Computed values

- quartz (SiO₂) (P3₂21, trigonal), Sn_Si–Oᵢ pair, charge +1, spin 1/2, about C1 symmetry, nucleus: O with 1 O at 1.32 Å and 1 Si at 1.74 Å, 1.32 Å from the atom with the most spin: PBEsol on HSE06 geometries ¹⁷O isotropic hyperfine coupling constant -15.0 MHz, anisotropic ¹⁷O hyperfine coupling constant b (A∥ = a + 2b) -69.3 MHz, e²qQ/h for ¹⁷O -12.5 MHz, site spin magnetisation (Voronoi-cell integration) 0.396 electrons